Computed values

single gas-phase pair of neutral N and Xe atoms, lowest state identified, negative values mean the xenon end is negative | scalar-relativistic r²SCAN | dipole at 3 Å internuclear separation 0.25 D | dipole at 3.25 Å internuclear separation 0.13 D
ethylcyclopentadiene dehydrogenation (EtCpH* → EtCp* + H*) on Co(0001), EtCpH: 1-ethylcyclopentadiene | rev-vdW-DF2 | d(C–H) at the transition state for the bond being cleaved 1.42 Å | imaginary frequency of the transition state (magnitude, rigid slab) 826 1/cm | total net Bader charge of the adsorbed species in the TS geometry -0.53 e | ZPE correction to Ea,fwd -0.12 eV
H-precovered Si₀.₅Ge₀.₅(001)-(2×1), reaction site excepted, reaction Ge2H6(g) → GeH3* + GeH3* (dissociative adsorption) at the two atoms of one dimer (bare Si and bare Si), 2.46 nm² simulation cell | ωB97M-V//r²SCAN+rVV10 (remark: not checked against measurements; one random arrangement of the alloy) | adsorption energy of the reactant before it reacts (negative values mean binding) -0.63 eV | reaction energy from separated reactants to product -2.77 eV
(110)-oriented silicon with hydrogen surface termination outside the reaction site, band of the Si-H stretch of SiH bonded to three Si (3 modes per cell) at the reacting site before the step Cl* + H* → HCl(g) (at two bonded surface atoms (Si-Cl and Si-H)), slab model with a cell area of 1.3 nm² | rev-vdW-DF2 (remark: not checked against measurements) | out-of-plane IR intensity per cell 19 km/mol